Simulation summary

[GGA-PBEsol] NpCo2 [Fd-3m, No. 227], +0.75% biaxial strain in the (001) plane: theoretical energy gap = 0.00 eV
[PBEsol+D3(BJ)] silicon tetrafluoride [C2/c, No. 15]: theoretical Eg (direct) = 7.902 eV
[MS1] Mo3WTi2C6 [P-3m1]: density of states within about 0.4 eV of the Fermi energy = 0.442 states/eV per atom
[r2SCAN meta-GGA] γ-Nb4N3, -1.5% uniaxial strain along [110]: average strain perpendicular to the loading direction = 0.424 %
[TM] RbCdBiBr6 [P312, No. 149] (remark: doubtful): directional harmonic mean hole mass ⟨1/mh*⟩⁻¹ = 7.122 mₑ
[HSE06 hybrid DFT] Sc4ZrFe5 [P4/mmm, No. 123], at 2 GPa: magnetic moment per atom = 0.74 μB/atom
[HSE06 hybrid DFT] neptunium triiodide [P63/m, No. 176]: average volume per atom = 38.7 Å^3/atom
[GGA-PBEsol] Hf2TaCo9 [R-3m, No. 166], +2.25% biaxial strain in the (0001) plane: average volume per atom = 12.4 Å^3/atom
[HSE06 hybrid DFT] WMn2Zn [P4/mmm]: theoretical energy gap = 0.00 eV
[r2SCAN+rVV10] cadmium sulfide [P3m1, No. 156]: theoretical Eg (direct) = 1.520 eV [experiment: CdS (greenockite, P63mc): band gap = 2.4 eV]
[HSE06 hybrid DFT] SrIn [Pm-3m, No. 221]: average volume per atom = 33.6 Å^3/atom
[r2SCAN meta-GGA] PbGe3Te4 [R3m, No. 160], at 1 GPa: average volume per atom = 29.8 Å^3/atom
[HSE06 hybrid DFT] Ta2GaGe [P63/mmc, No. 194]: theoretical energy gap = 0.00 eV
[GGA-PBEsol] Hf4Se [Pm-3m, No. 221]: density of states within about 0.2 eV of the Fermi energy = 0.708 states/eV per atom, Voigt–Reuss–Hill shear modulus = 59.41 GPa, E_VRH = 153.7 GPa, elastic constant C11 = 286.3 GPa, elastic constant C12 = 42.96 GPa, elastic constant C44 = 35.12 GPa
[GGA-PBEsol] MnFeHfGe2 [I-4m2, No. 119]: magnetic moment per atom = 0.69 μB/atom
[GGA-PBEsol] Ga2AlAsN2 [C2221, No. 20] (remark: doubtful): static dielectric constant κ = 14.3
[EAM (force field)] Co2PdNi4 [I4mm] (remark: without LO-TO splitting): highest phonon wavenumber at q = 0 (without LO–TO splitting) = 304 cm^-1
[PBEsol+D3(BJ)] AuGaS2 [P42/m], on the lattice of AuAlS2: theoretical energy gap = 2.87 eV
[GGA-PBEsol] Co3Pt4Cu5 [P3m1]: bulk modulus B0 = 218 GPa
[HSE06 hybrid DFT] InAlPAs [P3m1, No. 156], +3% uniaxial strain along [1-100], other dimensions held: theoretical Eg (direct) = 1.402 eV, directional harmonic mean hole mass ⟨1/mh*⟩⁻¹ = 0.230 mₑ, energy relative to the unstrained structure = 8.066 meV atom⁻¹, uniaxial stress (+ tensile, − compressive) = 3.555 GPa
[PET-OMAD-S (machine-learned potential)] In3PAsSb [Pm, No. 6]: average volume per atom = 29.2 Å^3/atom
[SOGGA11] Sr2ZnPBi [Cmc21]: ΔHf = -0.90 eV per atom
[vdW-DF3-opt2] Pt3Ag2Cu2 [I4mm, No. 107] (remark: doubtful: it includes the strain energy of another functional's geometry): ΔHf = -0.02 eV per atom
[sX-LDA] PbMoF6 [P312, No. 149], +3% uniaxial strain along [0001], other dimensions held: theoretical energy gap = 2.18 eV
[PET-OMat-S (machine-learned potential)] Co5GaAl4 [P4/mmm]: bulk modulus B0 = 175 GPa
[WC] ScPd2Cd [Fm-3m]: density of states within about 0.2 eV of the Fermi energy = 0.578 states/eV per atom, Fermi velocity averaged over the Fermi surface = 6.288 10⁵ m/s
[GGA-PBEsol] Fe3GaSn2 [P6/mmm, No. 191] (remark: not the ground state): bulk modulus B0 = 135 GPa
[HISS] Zr2CoRuSi2 [C2/m, No. 12]: bulk modulus B0 = 205 GPa
[PET-OMat-S (machine-learned potential)] SrAg5 [F-43m, No. 216]: bulk modulus B0 = 58 GPa
[r2SCAN meta-GGA] Ti3Ru2Tl3 [P-62m, No. 189]: density of states within about 0.2 eV of the Fermi energy = 0.735 states/eV per atom
[SCAN] AgCuBi [I4/mmm, No. 139]: density of states within about 0.2 eV of the Fermi energy = 0.420 states/eV per atom
[r2SCAN meta-GGA] Hf2ZrCo4Ge2Si2 [Immm]: mass density = 9.473 g/cm³, avg. NN distance rNN = 2.440 Å, a-axis lattice constant = 3.747 Å, unit-cell parameter b = 6.495 Å, lattice parameter c = 12.75 Å, avg. NN distance at the Co site (10 neighbors) = 2.562 Å